DFT results

Q: What does PET-OMAD-S (machine-learned potential) give for monoclinic ordered AlAs₀.₇₅P₀.₂₅ (space group Pm)?
A: The v_L (polycrystal) is 5.654 km s⁻¹, the v_t (polycrystal) is 3.059 km s⁻¹ and the Debye temperature from elastic wave velocities is 357.0 K.

Q: What does PET-OMat-S (machine-learned potential) give for an aluminum substitutional on silicon (Al_{Si}) (site 2 of 2) in 4H-carborundum (space group P6₃mc) (1 in 16)?
A: The substitution energy is 1.44 eV.

Q: What does rev-vdW-DF2 give for a freestanding sheet of tetragonal BiFS₂Sr (space group P4/nmm) (1 layer)?
A: The cleaving energy is 0.56 J m-2.

Q: What does GGA-PBEsol give for the (010) surface of In3AlGa2P3As3 (space group Cm) (18.3 Å film)?
A: The conduction band minimum below the vacuum level is 4.10 eV.

Q: What does RPBE give for the neutral indium vacancy (V_{In}) in orthorhombic Al₂InN₃ (space group Cmc2₁) (48-atom cell)?
A: The theoretical largest energy gap near the Fermi level is 1.403 eV and the theoretical ε(lowest unoccupied) − ε(highest occupied) is 0.126 eV.

Q: What does GW (G₀W₀@PBEsol) give for trigonal F₆TiTl₂ (space group P3̄m1)?
A: The theoretical E_gap is 7.28 eV.

Q: What does r²SCAN give for the neutral bismuth vacancy (V_{Bi}) in maldonite (Au₂Bi) (24-atom cell, Bi-rich) (remark: doubtful: it includes the strain energy of another functional's geometry)?
A: The formation enthalpy is 0.87 eV.

Q: What does SevenNet-0 (machine-learned potential) give for the (010) facet of monoclinic Al₂LiNaO₄ (space group C2/m) (5.7 Å film)?
A: The surface energy per unit area is 1.32 J m-2.

Task: estimate the HSE result for orthorhombic AsCa₃N.
Answer: theoretical E_gap 1.68 eV

Q: What does GGA-PBEsol give for the (100) facet of monoclinic Cu₂MgSe₄Sn (space group C2/m) (6.3 Å film)?
A: The workfunction is 5.53 eV.

Q: What does WC give for rhombohedral CdMg₂O₄Zn (space group R3̄m)?
A: The theoretical largest energy gap near the Fermi level is 1.783 eV and the theoretical ε(lowest unoccupied) − ε(highest occupied) is 1.783 eV.

Task: estimate the DFT-LDA result for the (101̄0) facet of trigonal In₃Ni₂ (space group P3̄m1) (3.8 Å film).
Answer: density of electronic states g(E) within roughly 0.2 eV on either side of the Fermi level 0.843 states/eV per atom